Relaxed structures from a DFT study of these cases:
- C on O's site with added H near the interface of amorphous Al2O3 on amorphous InGaZnO4
- C on O's site near the interface of amorphous Al2O3 on amorphous InGaZnO4

They can include metastable forms and reference structures, such as a clean host or a free molecule. Learned potentials proposed many of the starting structures, and made any amorphous part.

A periodic cell (Al52CGa20HIn20O157Zn20, net moment 1 μB), relaxed in r2SCAN:
271
Lattice="11 0 0 0 11 0 0 0 25.6374" pbc="T T T"
O 7.568 9.476 0.204
O 0.283 9.914 0.217
Ga 8.299 3.744 0.31
In 2.567 3.935 0.511
O 5.686 7.185 0.648
Zn 6.982 0.254 0.715
Zn 3.571 0.538 0.705
In 9.408 9.08 1.026
Ga 5.69 5.297 1.067
O 8.955 5.326 1.072
In 3.567 7.5 1.11
O 1.386 7.715 1.132
O 5.844 3.229 1.167
In 10.939 6.132 1.157
O 3.837 5.374 1.322
O 9.096 2.662 1.605
O 0.412 0.963 1.733
O 3.093 2.181 1.687
Zn 10.998 2.892 1.658
O 3.312 9.866 1.693
Zn 1.439 9.632 1.827
O 0.941 4.482 2.17
O 5.821 0.293 2.37
O 8.757 10.622 2.394
O 9.633 7.528 2.504
Ga 5.78 2.128 2.57
O 6.388 5.561 2.847
Zn 8.426 5.81 2.938
Ga 10.329 0.306 3.05
O 4.274 7.703 3.114
Ga 2.849 2.024 3.482
Zn 8.865 2.901 3.509
O 0.349 9.714 3.458
In 4.223 9.886 3.579
O 1.064 6.715 3.723
O 7.154 2.138 3.811
O 4.598 2.695 3.906
Zn 4.984 4.709 3.958
Ga 1.327 4.872 3.981
Ga 10.703 7.944 3.952
In 7.354 10.914 4.093
O 9.385 4.583 4.233
O 1.583 3.005 4.317
Zn 2.883 7.107 4.339
In 6.025 7.331 4.311
O 2.908 0.439 4.445
O 10.081 1.47 4.445
O 5.991 9.399 4.507
O 3.204 5.171 4.58
O 7.93 6.903 4.986
Zn 1.475 10.066 5.029
O 2.949 8.849 5.167
O 8.755 10.028 5.405
Ga 5.817 2.467 5.467
O 6.202 4.289 5.514
Zn 0.177 2.915 5.67
O 10.672 8.12 5.749
O 6.615 0.891 5.895
O 0.878 4.897 5.943
In 8.314 5.001 5.956
O 5.016 6.86 6.144
In 9.751 0.528 6.409
In 2.829 4.096 6.437
Zn 2.891 0.912 6.572
O 4.24 2.395 6.592
In 8.672 8.237 6.576
Zn 0.3 6.547 6.74
O 0.747 10.728 6.678
O 9.781 2.624 7.012
In 3.895 8.358 6.994
O 1.612 2.445 7.14
O 4.15 10.498 7.348
Zn 5.691 5.434 7.351
O 9.418 6.31 7.372
O 1.772 7.697 7.622
In 6.409 10.824 7.63
O 7.443 4.427 7.796
O 7.014 8.796 7.764
Ga 0.85 9.332 7.904
O 8.491 0.385 8.099
O 4.044 4.551 8.081
In 8.149 2.543 8.5
Ga 4.526 2.732 8.51
O 6.158 1.827 8.561
O 10.172 8.996 8.64
In 0.302 3.068 8.734
Zn 8.561 5.52 9.012
O 4.111 8.384 9.15
O 5.981 6.198 9.247
O 1.971 10.008 9.222
Ga 3.895 10.327 9.25
O 3.562 1.301 9.527
Zn 2.312 7.381 9.516
O 9.501 3.827 9.613
O 10.855 1.243 9.683
In 6.302 8.217 9.673
O 5.766 10.386 9.778
Zn 1.637 0.803 9.894
In 9.387 10.84 9.936
O 1.889 3.436 10.074
Ga 10.118 7.803 10.131
O 8.407 7.041 10.242
O 4.889 3.409 10.302
Ga 4.845 5.222 10.278
O 0.6 6.743 10.334
Zn 6.174 1.24 10.522
O 8.098 1.454 10.557
O 3.284 6.236 10.78
H 2.621 9.864 11.086
Ga 3.433 2.524 11.197
O 9.868 9.31 11.265
In 1.432 4.983 11.509
In 9.254 2.797 11.651
O 2.284 0.797 11.85
O 5.54 5.797 12.048
Zn 7.67 6.234 11.952
O 5.659 8.523 11.957
C 2.929 10.42 11.971
Ga 4.328 7.205 12.056
O 5.124 1.462 12.169
O 10.982 3.639 12.251
O 3.054 3.82 12.446
O 8.164 4.468 12.365
Zn 4.826 10.452 12.486
O 10.109 1.054 12.765
Ga 0.904 1.164 13.134
O 8.206 7.808 13.117
Ga 9.775 8.916 13.051
O 3.252 7.599 13.414
O 0.516 8.246 13.375
Ga 2.161 9.295 13.401
Zn 4.364 4.675 13.458
O 0.911 5.494 13.592
Ga 5.956 2.047 13.696
Ga 6.604 8.49 13.69
O 7.799 2.147 13.773
Al 0.124 3.973 14.027
Al 7.806 4.041 14.036
O 6.181 10.27 13.994
O 5.944 3.834 14.089
O 1.193 10.739 14.221
O 1.095 2.522 14.301
Al 0.694 6.916 14.527
O 9.424 9.883 14.549
In 9.311 1.011 14.781
O 9.487 3.84 14.803
O 7.487 5.591 14.991
O 4.134 5.738 15.217
O 5.748 7.655 15.185
O 3.06 9.284 15.155
Al 3.633 7.567 15.291
O 5.294 1.462 15.37
O 10.208 7.159 15.452
O 1.983 6.805 15.69
Al 6.156 10.942 15.651
O 3.094 3.434 15.828
Al 5.838 5.695 15.769
Al 1.891 10.419 15.835
Al 2.439 5.076 16.048
Al 8.667 6.455 16.015
Al 9.858 8.902 15.951
Al 1.429 2.521 16.074
O 0.678 4.262 16.071
O 7.803 0.284 16.205
O 2.279 1.016 16.366
O 10.542 1.871 16.41
Al 4.596 2.77 16.433
O 8.255 8.204 16.39
O 0.393 9.61 16.499
Al 9.833 3.567 16.636
O 5.729 4.129 16.769
O 5.526 9.748 16.775
Al 6.554 8.231 16.915
O 8.064 2.788 17.192
O 8.926 5.128 17.172
O 6.643 6.406 17.33
O 3.95 7.661 17.268
Al 7.281 4.306 17.598
O 2.687 10.137 17.719
Al 7.896 1.135 17.758
O 2.512 5.23 17.826
Al 4.179 9.306 17.832
O 4.297 1.956 17.956
O 1.529 2.596 18.078
Al 2.626 1.074 18.188
Al 0.939 9.555 18.206
Al 2.746 6.878 18.34
O 10.297 3.501 18.482
O 6.482 0.529 18.642
Al 1.159 4.32 18.634
O 1.374 7.912 18.612
Al 10.883 1.801 18.684
O 6.76 8.51 18.7
O 9.32 0.817 18.755
O 10.214 9.087 18.755
O 0.868 0.227 18.869
O 0.102 5.733 18.906
Al 7.2 6.785 19.121
Al 9.446 5.021 19.226
O 7.463 4.715 19.309
O 8.93 6.803 19.346
Al 10.678 7.416 19.335
Al 5.123 1.507 19.486
O 4.548 9.338 19.621
Al 9.465 10.336 19.719
Al 6.378 9.966 19.792
O 3.335 0.882 19.907
O 3.48 6.732 19.947
O 1.893 4.255 20.339
O 5.958 6.382 20.331
O 0.442 1.941 20.48
O 5.995 2.791 20.465
O 7.969 10.205 20.54
Al 4.854 7.757 20.742
Al 0.964 0.223 20.763
Al 6.16 4.616 20.775
O 2.037 9.757 20.849
O 5.561 0.341 20.883
O 9.777 4.681 20.956
Al 3.748 10.45 20.962
Al 2.965 5.478 21.065
O 0.09 7.452 21.057
O 10.414 10.446 21.151
Al 1.322 3.019 21.485
O 6.206 8.765 21.455
O 4.39 4.568 21.633
Al 6.597 1.644 21.829
Al 0.068 5.761 21.844
Al 1.655 8.171 21.785
O 3.617 8.272 22.002
O 1.851 6.287 22.167
Al 7.582 9.611 22.156
O 8.26 2.333 22.258
O 7.185 4.853 22.293
Al 8.861 4.186 22.397
O 2.709 2.46 22.5
O 1.021 0.476 22.573
O 0.479 4.001 22.651
O 3.873 10.932 22.773
Al 4.153 3.376 22.925
Al 10.609 10.252 22.915
O 6.98 0.099 23.021
O 9.056 9.073 23.007
O 5.612 2.394 23.137
O 9.778 5.919 23.105
Al 2.492 0.869 23.332
O 0.774 8.862 23.283
O 5.018 6.44 23.579
Al 4.142 7.913 23.635
Al 6.571 5.755 23.7
Al 9.273 7.45 23.763
Al 5.35 10.829 23.764
Al 8.709 1.723 23.879
O 10.003 0.539 24.208
O 9.327 3.53 24.199
O 7.572 7.157 24.192
O 5.361 9.119 24.246
Al 0.108 3.944 24.339
O 4.053 3.469 24.694
O 2.842 8.062 24.786
O 2.172 0.546 24.993
Al 5.716 2.643 25.026
Al 1.051 8.388 25.014
O 6.686 4.599 25.081
O 7.508 1.955 25.188
O 1.001 5.165 25.211
O 10.272 7.657 25.22
Al 6.552 8.216 25.201
O 5.206 0.809 25.25
O 0.61 2.589 25.35
Al 0.459 0.753 25.509

A periodic cell (Al52CGa20HIn20O157Zn20, net moment 1 μB), relaxed in r2SCAN:
271
Lattice="11 0 0 0 11 0 0 0 25.6374" pbc="T T T"
O 7.574 9.482 0.222
O 0.281 9.92 0.238
Ga 8.296 3.76 0.313
In 2.569 3.954 0.486
Zn 6.945 0.255 0.671
Zn 3.553 0.544 0.682
O 5.707 7.188 0.657
In 9.413 9.091 1.05
Ga 5.692 5.302 1.075
O 8.964 5.335 1.099
In 3.578 7.513 1.075
O 1.39 7.721 1.133
O 5.846 3.231 1.169
In 10.945 6.147 1.173
O 3.837 5.388 1.309
O 3.084 2.212 1.632
O 9.087 2.667 1.599
Zn 10.989 2.897 1.638
O 3.349 9.808 1.581
O 0.411 0.975 1.738
Zn 1.473 9.645 1.835
O 0.93 4.475 2.179
O 5.823 0.285 2.34
O 9.648 7.548 2.537
O 8.799 10.603 2.455
Ga 5.804 2.117 2.566
O 6.394 5.553 2.861
Zn 8.45 5.817 2.963
Ga 10.371 0.305 3.083
O 4.301 7.696 3.083
Ga 2.848 2.032 3.428
Zn 8.859 2.881 3.502
O 0.403 9.731 3.486
In 4.285 9.878 3.472
O 1.055 6.719 3.71
O 7.17 2.086 3.806
O 4.601 2.684 3.882
Zn 4.99 4.694 3.973
Ga 1.339 4.872 3.968
Ga 10.741 7.987 3.972
O 2.919 0.362 4.13
In 7.385 10.92 4.121
O 9.362 4.55 4.255
Zn 2.879 7.119 4.271
In 6.043 7.319 4.28
O 1.634 3.003 4.357
O 10.105 1.47 4.478
O 6.035 9.385 4.452
O 3.206 5.187 4.559
O 7.938 6.886 4.987
Zn 1.613 10.208 5.011
O 2.96 8.842 5.112
Ga 5.716 2.423 5.497
O 6.178 4.228 5.521
O 8.766 10.062 5.476
Zn 0.122 2.953 5.654
O 10.659 8.13 5.775
O 6.601 0.899 5.926
O 0.849 4.901 5.889
In 8.28 4.975 5.962
O 5.057 6.822 6.105
In 2.792 4.05 6.379
In 9.768 0.554 6.479
O 4.139 2.335 6.575
In 8.667 8.232 6.588
Zn 0.275 6.52 6.72
O 0.815 10.754 6.688
In 3.903 8.318 6.907
O 9.704 2.649 7.008
Zn 2.731 0.934 7.084
O 1.488 2.529 7.175
O 4.164 10.419 7.27
Zn 5.649 5.403 7.364
O 9.401 6.289 7.377
O 1.744 7.657 7.57
In 6.381 10.812 7.641
O 7.414 4.437 7.793
O 7.02 8.782 7.765
Ga 0.799 9.274 7.832
O 3.999 4.518 8.025
O 8.443 0.41 8.136
In 8.082 2.557 8.51
Ga 4.417 2.716 8.538
O 6.077 1.881 8.631
O 10.113 9.029 8.591
In 0.23 3.077 8.787
Zn 8.518 5.524 9.023
O 4.171 8.336 9.017
O 3.336 1.18 9.099
O 1.942 9.823 9.224
Ga 3.897 10.248 9.176
O 5.93 6.116 9.266
O 10.919 1.141 9.506
Zn 2.282 7.482 9.478
O 9.426 3.823 9.639
In 6.292 8.155 9.648
O 5.744 10.382 9.743
Zn 1.629 0.564 10.044
O 1.69 3.898 10.001
In 9.357 10.928 9.992
Ga 10.007 7.894 10.11
O 8.332 7.072 10.219
Ga 4.713 5.249 10.323
O 4.529 3.397 10.365
O 0.514 6.914 10.351
Zn 6.115 1.245 10.538
O 8.065 1.509 10.569
O 3.231 6.393 10.75
H 2.65 9.46 10.935
Ga 2.873 2.988 11.182
O 9.788 9.361 11.283
In 1.206 5.322 11.603
O 2.146 1.382 11.684
In 9.18 2.849 11.72
C 3.256 9.558 11.829
O 5.888 8.417 11.93
O 5.451 5.837 12.021
Zn 7.542 6.283 11.96
Ga 4.287 7.384 12.016
O 5.258 1.271 12.229
O 10.946 3.69 12.242
O 8.12 4.538 12.396
Zn 4.914 10.388 12.414
O 2.838 4.22 12.521
O 10.103 1.08 12.743
Ga 0.925 1.263 13.051
Ga 9.775 8.936 13.087
O 8.28 7.761 13.196
Ga 2.187 9.146 13.37
Zn 4.33 4.848 13.466
O 3.29 7.325 13.509
O 0.492 8.251 13.466
Ga 5.946 2.056 13.695
O 0.61 5.602 13.654
Ga 6.665 8.442 13.749
O 7.795 2.197 13.769
Al 0.052 3.991 14.028
O 6.199 10.195 14.031
O 1.39 10.771 14.009
O 5.881 3.854 14.06
Al 7.764 4.077 14.062
O 1.005 2.54 14.33
O 9.45 9.933 14.573
Al 0.617 6.957 14.686
In 9.312 1.062 14.777
O 9.448 3.822 14.841
O 7.473 5.594 15.039
O 3.041 9.217 15.119
O 5.726 7.618 15.213
Al 3.639 7.511 15.326
O 5.311 1.455 15.37
O 4.126 5.696 15.363
O 10.18 7.222 15.648
Al 6.167 10.928 15.649
Al 1.905 10.442 15.704
O 3.074 3.405 15.839
Al 5.832 5.677 15.823
O 1.971 6.771 15.751
Al 9.805 8.977 16.033
Al 1.405 2.523 16.084
O 0.669 4.267 16.138
Al 2.453 5.05 16.102
Al 8.608 6.498 16.1
O 7.81 0.296 16.206
O 2.251 1.007 16.331
Al 4.594 2.758 16.422
O 8.169 8.27 16.366
O 0.416 9.673 16.417
O 10.533 1.871 16.453
Al 9.831 3.576 16.663
O 5.743 4.1 16.796
O 5.504 9.762 16.784
Al 6.491 8.232 16.927
O 8.073 2.784 17.227
O 8.915 5.127 17.208
O 3.962 7.67 17.298
O 6.664 6.405 17.352
Al 7.283 4.286 17.635
O 2.7 10.156 17.706
Al 7.892 1.13 17.765
O 4.291 1.933 17.939
O 2.53 5.214 17.873
Al 4.173 9.32 17.852
O 1.53 2.58 18.081
Al 0.954 9.578 18.123
Al 2.623 1.06 18.163
Al 2.734 6.881 18.341
O 10.302 3.504 18.506
O 6.478 0.527 18.649
Al 1.145 4.311 18.629
O 1.367 7.939 18.576
O 10.186 9.091 18.632
Al 10.876 1.792 18.664
O 6.728 8.507 18.712
O 9.314 0.807 18.758
O 0.859 0.212 18.855
O 0.104 5.745 18.893
Al 7.193 6.793 19.14
Al 9.447 5.039 19.219
O 7.457 4.728 19.337
O 8.928 6.827 19.333
Al 10.684 7.432 19.294
Al 5.113 1.51 19.479
O 4.54 9.35 19.637
Al 9.467 10.31 19.685
Al 6.372 9.971 19.796
O 3.329 0.888 19.901
O 3.456 6.749 19.955
O 1.866 4.254 20.346
O 5.944 6.389 20.343
O 0.431 1.925 20.47
O 5.984 2.799 20.46
O 7.976 10.181 20.527
Al 0.96 0.209 20.74
Al 4.84 7.766 20.744
Al 6.149 4.624 20.783
O 5.56 0.35 20.887
O 2.046 9.76 20.858
O 9.765 4.707 20.952
O 0.096 7.47 21.021
Al 3.743 10.466 20.958
Al 2.945 5.478 21.059
O 10.424 10.396 21.117
Al 1.297 3.011 21.481
O 6.194 8.773 21.467
O 4.375 4.576 21.631
Al 6.593 1.655 21.822
Al 0.057 5.778 21.825
Al 1.654 8.174 21.781
O 3.61 8.262 22.01
Al 7.581 9.613 22.15
O 1.83 6.287 22.166
O 8.26 2.341 22.255
O 7.181 4.858 22.3
Al 8.861 4.193 22.393
O 2.692 2.462 22.5
O 0.999 0.474 22.556
O 0.446 3.99 22.646
O 3.861 10.936 22.768
Al 4.143 3.375 22.914
Al 10.601 10.248 22.894
O 6.98 0.103 23.017
O 9.052 9.08 23.006
O 5.608 2.402 23.129
O 9.785 5.936 23.104
Al 2.471 0.866 23.317
O 0.759 8.86 23.283
O 5.021 6.441 23.602
Al 4.143 7.913 23.634
Al 6.575 5.762 23.708
Al 5.343 10.831 23.749
Al 9.277 7.462 23.769
Al 8.701 1.727 23.877
O 9.993 0.537 24.203
O 9.31 3.544 24.206
O 7.577 7.166 24.195
Al 0.093 3.951 24.336
O 5.358 9.125 24.256
O 4.059 3.486 24.681
O 2.827 8.049 24.766
O 2.15 0.546 24.977
Al 5.711 2.651 25.019
Al 1.045 8.395 25.016
O 6.694 4.61 25.094
O 5.194 0.817 25.232
O 7.499 1.956 25.183
O 0.99 5.164 25.218
O 10.264 7.667 25.236
Al 6.559 8.224 25.203
O 0.587 2.589 25.343
Al 0.444 0.754 25.506

A periodic cell (Al52CGa20HIn20O157Zn20, charge +3), relaxed in r2SCAN:
271
Lattice="11 0 0 0 11 0 0 0 25.6374" pbc="T T T"
O 7.565 9.442 0.241
O 0.262 9.885 0.243
Ga 8.299 3.695 0.302
In 2.577 3.901 0.518
Zn 6.935 0.211 0.65
Zn 3.544 0.494 0.677
O 5.691 7.153 0.654
Ga 5.703 5.271 1.04
In 9.411 9.049 1.028
O 8.995 5.255 1.094
In 10.959 6.097 1.121
In 3.572 7.467 1.084
O 1.388 7.69 1.143
O 5.845 3.193 1.169
O 3.854 5.332 1.372
O 9.087 2.593 1.596
Zn 10.981 2.856 1.625
O 3.1 2.133 1.681
O 3.34 9.825 1.683
O 0.437 0.939 1.752
Zn 1.47 9.631 1.803
O 0.953 4.418 2.159
O 5.836 0.211 2.369
Ga 5.787 2.044 2.523
O 9.657 7.488 2.5
O 8.824 10.552 2.461
O 6.442 5.513 2.827
Zn 8.505 5.742 2.938
Ga 10.386 0.274 3.081
O 4.348 7.678 3.065
Ga 2.851 1.939 3.463
Zn 8.855 2.832 3.479
O 0.419 9.696 3.463
In 4.28 9.852 3.551
O 1.107 6.667 3.671
O 7.163 2.05 3.775
Zn 5.006 4.63 3.831
O 4.615 2.637 3.868
Ga 1.372 4.838 3.925
Ga 10.79 7.929 3.876
In 7.404 10.852 4.066
O 9.486 4.46 4.246
Zn 2.929 7.056 4.197
In 6.114 7.273 4.182
O 2.93 0.369 4.425
O 1.688 2.994 4.38
O 10.15 1.437 4.495
O 3.278 5.147 4.544
O 6.06 9.322 4.489
O 8.01 6.806 4.921
Zn 1.526 10.006 5.048
O 2.968 8.754 5.088
Ga 5.823 2.373 5.38
O 6.325 4.16 5.429
O 8.809 10.066 5.465
Zn 0.108 2.983 5.59
O 10.766 8.146 5.68
O 6.634 0.838 5.861
O 0.919 4.918 5.884
In 8.446 4.939 5.953
O 5.165 6.781 6.058
In 2.807 3.978 6.282
In 8.763 8.188 6.416
In 9.841 0.54 6.473
O 4.216 2.354 6.514
Zn 2.826 0.848 6.696
Zn 0.435 6.591 6.658
In 3.968 8.242 6.838
O 0.905 10.722 6.758
O 9.727 2.696 6.99
Zn 5.759 5.221 6.992
O 1.553 2.491 7.126
O 4.235 10.339 7.142
O 9.554 6.303 7.29
O 1.829 7.715 7.62
In 6.512 10.795 7.571
O 7.171 8.759 7.653
O 7.446 4.603 7.835
O 4.182 4.509 7.983
Ga 0.955 9.347 8.005
O 8.529 0.443 8.131
Ga 4.429 2.523 8.423
O 6.166 1.926 8.51
In 8.139 2.621 8.492
In 0.314 3.012 8.741
O 10.278 9.127 8.729
Zn 8.831 5.527 8.945
O 4.354 8.244 8.948
O 3.361 1.068 8.969
Ga 3.999 10.205 9.006
O 0.033 1.093 9.511
Zn 2.37 7.471 9.527
In 6.523 8.145 9.471
O 2.152 9.711 9.473
O 9.54 3.819 9.621
O 5.781 10.47 9.606
Ga 4.481 5.016 9.75
Zn 1.758 0.574 10.037
O 1.755 3.847 10
In 9.416 10.963 10.013
O 8.504 7.06 10.11
O 5.935 6.115 10.181
Ga 10.14 7.961 10.18
O 4.533 3.225 10.287
Zn 6.109 1.348 10.428
O 0.616 6.932 10.418
O 8.08 1.553 10.529
O 3.327 6.16 10.607
Ga 2.917 2.976 11.234
Ga 4.819 7.081 11.444
O 9.664 9.367 11.352
O 6.054 8.539 11.483
H 3.632 10.146 11.508
In 1.176 5.241 11.583
O 2.203 1.361 11.738
In 9.141 2.833 11.778
Zn 7.842 6.278 11.811
O 3.318 8.197 11.991
C 2.995 9.385 12.008
O 5.423 1.056 12.198
O 10.95 3.616 12.284
Zn 5.881 10.243 12.256
O 8.06 4.534 12.391
O 2.897 4.269 12.517
O 10.07 1.05 12.726
Ga 0.858 1.429 13.015
O 5.366 6.578 13.092
Ga 9.528 8.919 13.148
O 8.167 7.649 13.209
O 0.316 8.259 13.44
Ga 1.702 9.44 13.43
Zn 4.31 4.894 13.579
O 0.53 5.645 13.581
Ga 5.945 1.994 13.679
O 7.798 2.192 13.775
O 5.829 3.789 13.946
Ga 6.455 7.926 13.903
Al 0.018 4.047 14.112
Al 7.684 4.107 14.077
O 6.255 9.815 14.111
O 1.234 10.979 14.179
O 1.036 2.627 14.326
Al 0.504 6.964 14.667
O 9.404 9.894 14.657
In 9.293 1.013 14.803
O 9.375 3.91 14.85
O 2.909 9.111 14.928
O 7.335 5.626 15.08
O 5.289 1.346 15.319
O 4.026 5.739 15.408
O 5.571 7.583 15.537
O 1.926 6.781 15.627
Al 3.582 7.548 15.621
Al 6.15 10.793 15.632
O 10.117 7.201 15.678
Al 1.928 10.437 15.81
O 3.058 3.417 15.857
Al 5.728 5.702 15.979
Al 1.379 2.531 16.085
O 0.627 4.303 16.066
Al 2.382 5.049 16.112
Al 8.558 6.456 16.129
O 7.76 0.259 16.214
Al 9.753 8.952 16.153
O 2.268 1.035 16.353
O 10.498 1.891 16.387
Al 4.56 2.685 16.404
O 8.107 8.21 16.42
O 0.412 9.623 16.417
Al 9.741 3.554 16.678
O 5.698 4.056 16.774
O 5.447 9.741 16.861
Al 6.471 8.216 17.064
O 8.018 2.76 17.236
O 8.846 5.102 17.236
O 3.81 7.691 17.424
O 6.587 6.346 17.489
O 2.659 10.116 17.622
Al 7.218 4.26 17.684
Al 7.841 1.1 17.776
O 4.282 1.905 17.945
O 2.439 5.243 17.873
Al 4.137 9.337 17.964
O 1.484 2.591 18.075
Al 0.899 9.56 18.135
Al 2.598 1.086 18.183
O 10.261 3.484 18.502
Al 2.638 6.859 18.485
O 1.295 7.944 18.645
O 10.101 9.073 18.571
O 6.455 0.492 18.69
O 9.295 0.784 18.739
Al 10.847 1.783 18.71
Al 1.1 4.302 18.681
O 0.854 0.2 18.843
O 6.698 8.479 18.809
O 0.055 5.731 18.912
Al 7.157 6.747 19.234
Al 9.403 5.01 19.258
Al 10.619 7.413 19.337
O 7.429 4.686 19.388
O 8.888 6.801 19.389
Al 5.094 1.483 19.502
O 4.505 9.328 19.703
Al 9.422 10.293 19.686
O 3.309 0.851 19.894
Al 6.346 9.955 19.874
O 3.427 6.711 20.033
O 1.85 4.231 20.369
O 5.91 6.351 20.424
O 0.418 1.899 20.474
O 5.953 2.767 20.481
O 7.958 10.185 20.57
Al 0.945 0.177 20.746
Al 6.118 4.578 20.836
Al 4.823 7.734 20.822
O 5.527 0.329 20.925
O 2.03 9.735 20.864
O 9.755 4.664 20.971
Al 3.716 10.448 21.003
Al 2.924 5.437 21.137
O 0.067 7.443 21.052
O 10.418 10.344 21.094
Al 1.282 2.975 21.502
O 6.181 8.761 21.508
O 4.353 4.531 21.68
Al 6.582 1.628 21.84
Al 1.635 8.148 21.806
Al 0.036 5.743 21.855
O 3.583 8.251 22.051
O 1.799 6.264 22.209
Al 7.577 9.589 22.191
O 8.247 2.305 22.259
O 7.168 4.812 22.328
Al 8.849 4.152 22.414
O 2.672 2.421 22.518
O 0.971 0.453 22.554
O 0.436 3.958 22.656
O 3.838 10.91 22.797
Al 4.122 3.322 22.947
Al 10.587 10.213 22.891
O 6.981 0.082 23.049
O 9.054 9.047 23.018
O 9.759 5.886 23.124
O 5.591 2.353 23.152
Al 2.439 0.828 23.335
O 0.759 8.845 23.294
O 5.013 6.43 23.608
Al 6.565 5.739 23.715
Al 4.135 7.902 23.665
Al 9.268 7.423 23.771
Al 5.332 10.813 23.761
Al 8.684 1.673 23.874
O 9.982 0.494 24.21
O 9.311 3.489 24.216
O 7.568 7.141 24.204
Al 0.096 3.902 24.343
O 5.35 9.111 24.277
O 4.049 3.44 24.713
O 2.828 8.045 24.802
O 2.133 0.488 24.992
Al 5.706 2.612 25.028
Al 1.04 8.371 25.017
O 6.691 4.582 25.1
O 7.491 1.921 25.19
O 1.018 5.112 25.209
O 10.272 7.624 25.229
Al 6.548 8.195 25.209
O 5.191 0.781 25.26
O 0.594 2.544 25.351
Al 0.427 0.716 25.509
